Computed values

Compound	Space group	Case	Theory	Remark	Result
ordered Hf0.5Zr0.5Si	P4/mmm	+3% axial strain in the [100] direction	r2SCAN meta-GGA	-	density of electronic states g(E) within roughly 0.2 eV on either side of the Fermi level 0.198 states/eV per atom; mean Fermi velocity ⟨vF⟩ 4.269 10⁵ m/s; ΔE vs. the undeformed cell 4.732 meV/atom; uniaxial normal stress (compression negative) 2.767 GPa
Rb2KCrI6	P-3m1	-	r²SCAN0	-	largest atomic spin magnetic moment 3.341 μB
CuFr4Br3	Cmmm	-	DFT (PBEsol)	-	bulk modulus B 11 GPa
CoCu7	I4/mmm	-	r2SCAN meta-GGA	doubtful: it includes the strain energy of another functional's geometry	heat of formation 0.1 eV atom⁻¹
W3TiHf2C2	P3m1	+1.5% equibiaxial strain in (0001)	DFT (PBEsol)	-	density of electronic states g(E) within roughly 0.2 eV on either side of the Fermi level 0.967 states/eV per atom; ΔE vs. the undeformed cell 7.376 meV/atom; mean in-plane normal stress in the tension-positive convention 5.563 GPa
Al2Ga2Sc3N7	R3m	-	PET-OMAD-S (machine-learned potential)	without LO-TO splitting	ω_max(Γ) 716 cm^-1
neon	Fm-3m	-	HSE06+D3	doubtful: the pseudopotential, basis or grid may have caused an error	elastic stiffness c44 3.09 GPa
thulium oxyselenide	P-3m1	in the Tm2O2S lattice	LDA (VWN)	-	density of electronic states g(E) within roughly 0.2 eV on either side of the Fermi level 4.081 states/eV per atom; degree of spin polarisation around EF -96.52 %; largest atomic spin magnetic moment 1.723 μB